First-principles data

Within r²SCAN+rVV10 with HSE06 band edges, CoPt (101) on a MgB₄ (001) substrate (remark: this method failed a lab check: a barrier's change between two metals on one substrate) is found to have a Schottky barrier height for electrons of 0.78 eV and a Schottky barrier height for holes of -0.10 eV.